Simulation summary

We ran r2SCAN+rVV10 on a (11-20)-oriented surface of RbIrPoO6 (P312) (5.5-Å-thick slab) and found that its magnetic moment is 0.11 μB/atom.
We ran HSE06 on a (1 0 0)-oriented surface of Ir3Co (Imm2) (6.7-Å-thick slab) and found that its magnetic moment is 1.02 μB/atom.
When the (110) surface of Fe2Co (I4/mmm) (9.9 Å film) is calculated with HSE06 (remark: doubtful: the cells may be in different spin or electronic states, so their differences needn't come from the stated change), the magnetic moment is 2.64 μB/atom.
We ran PBEsol on FePt2Au (R-3m) and found that its magnetic moment is 0.88 μB/atom.
We ran PBEsol on a (1 0 0)-oriented surface of PtNi8 (I4/mmm) (11.2-Å-thick slab) and found that its magnetic moment is 0.62 μB/atom.
We ran PBEsol on a (11-20) film of Pt2NiAg (about 8 Å thick) and found that its magnetic moment is 0.35 μB/atom.
When a (1 1 0)-oriented surface of Ba2CaRuO6 (Fm-3m) (5.9-Å-thick slab) is calculated with vdW-DF2 (remark: not the ground state), the magnetic moment is 0.20 μB/atom.
We ran PBEsol+SOC on the (110) surface of BaSr2CrF8 (P-1) (3.5 Å film) and found that its magnetic moment is 0.33 μB/atom.
We ran r2SCAN on a (1 0 1)-oriented surface of ordered CoIn0.2Al0.8 (P4/mmm) (11.1-Å-thick slab) and found that its magnetic moment is 0.35 μB/atom.
When FeGeOS (P212121) is calculated with r2SCAN, the magnetic moment is 0.40 μB/atom.
When a (1 0 1)-oriented surface of CaMnSb2 (P4/nmm) (4.0-Å-thick slab) is calculated with TM (remark: not the ground state), the magnetic moment is 0.91 μB/atom.
When WTi3O8 (Immm) is calculated with PBEsol, the magnetic moment is 0.07 μB/atom.
We ran r2SCAN on DyCuOSe (P4/nmm) (remark: not the ground state) and found that its magnetic moment is 1.24 μB/atom.
When a (001) film of CrIr2 (thickness ≈ 8 Å, indexed as {0001} in the underlying hexagonal cell, Au substituted for the outermost Ir) is calculated with PBEsol (remark: doubtful), the magnetic moment is 0.27 μB/atom.
We ran r2SCAN on a (1 1 0)-oriented surface of Mn4CoAl5 (P4/mmm) (5.8-Å-thick slab) and found that its magnetic moment is 1.46 μB/atom.
When MnIrSn (F-43m) is calculated with HSE06, the magnetic moment is 1.40 μB/atom.